First-principles data

compound & system & functional & remark & ICOHP(H-Si), mean for added H bonded to 1 Si [eV] & mean hydrogen–silicon bond order (ICOBI) for added hydrogen bound to 1 Si \\
\hline
initially bare Si(111), with adatoms and rest atoms (2×2), after adsorbing 0.7 HCl per nm² & 1.53 nm² cell & r2SCAN+rVV10 & a rebuilt layer, which a real surface needn't reach; from a provisional projection & -5.96 & 0.94 \\